When the nearest metal to an H on metal at an O vacancy holding two H (charge 0) in amorphous InGaZnO_x (In/Ga/Zn molar ratio 1/2/1) is calculated with LAK on r2SCAN geometries (remark: such values missed their lab check; a learned potential made the glass; some sites include a lasting rearrangement of the glass), the mean absolute ⁶⁷Zn quadrupolar coupling constant C_Q over 4 sites where that atom is Zn is 23.0 MHz, the smallest absolute ⁶⁷Zn quadrupole coupling constant C_Q among 4 sites occupied by Zn is 10.9 MHz, the greatest magnitude of C_Q = e²qQ/h for ⁶⁷Zn among 4 sites where the species is Zn is 50.1 MHz, the standard deviation (1σ) of the magnitude of the ⁶⁷Zn quadrupolar coupling constant C_Q over 4 Zn sites is 18.3 MHz, the ⁷¹Ga QCC magnitude (C_Q), avg. of 9 sites where the metal is Ga is 18.5 MHz and the minimum absolute ⁷¹Ga quadrupolar coupling constant C_Q among 9 sites where that atom is Ga is 8.9 MHz. When a metal with a share of the trapped electrons at interstitial H (charge -1; with two electrons trapped on metals) in amorphous In-Ga-Zn oxide (In:Ga:Zn = 4:1:1) is calculated with HSE06 on r2SCAN geometries (remark: such values missed their lab check; a learned potential made the glass; most sites may ionize in a larger cell; some sites include a lasting rearrangement of the glass; most sites are probably less stable than at charge +1), the mean absolute ⁶⁷Zn quadrupolar coupling constant C_Q over 4 sites where that atom is Zn is 30.6 MHz, the smallest absolute ⁶⁷Zn quadrupole coupling constant C_Q among 4 sites occupied by Zn is 17.2 MHz, the greatest magnitude of C_Q = e²qQ/h for ⁶⁷Zn among 4 sites where the species is Zn is 48.5 MHz and the standard deviation (1σ) of the magnitude of the ⁶⁷Zn quadrupolar coupling constant C_Q over 4 Zn sites is 15.4 MHz. When the metal atom (of those within 4 Å) whose 1s level changes most at an O vacancy (charge +2) in a-In-Zn-O (cation ratio In:Zn = 1:2) is calculated with LAK on r2SCAN geometries (remark: such values missed their lab check; a learned potential made the glass; some sites include a lasting rearrangement of the glass), the mean absolute ⁶⁷Zn quadrupolar coupling constant C_Q over 22 sites where that atom is Zn is 45.6 MHz, the smallest absolute ⁶⁷Zn quadrupole coupling constant C_Q among 22 sites occupied by Zn is 12.1 MHz, the greatest magnitude of C_Q = e²qQ/h for ⁶⁷Zn among 22 sites where the species is Zn is 56.4 MHz, the standard deviation (1σ) of the magnitude of the ⁶⁷Zn quadrupolar coupling constant C_Q over 22 Zn sites is 12.6 MHz, the mean magnitude of the nuclear quadrupole coupling constant C_Q of ⁶⁷Zn over the 15 sites bonded to 3 O is 51.9 MHz and the mean magnitude of the nuclear quadrupole coupling constant C_Q of ⁶⁷Zn over the 7 sites bonded to 4 O is 32.1 MHz.